Calculated properties

In2PBi [R3m, no. 160] by N12 => lowest optical phonon at the zone centre (negative if imaginary) 19.32 cm⁻¹
rock-salt titanium carbide, under uniaxial strain of +1.5% in the [110] direction by HSE06 => lowest optical phonon at the zone centre (negative if imaginary) 503.7 cm⁻¹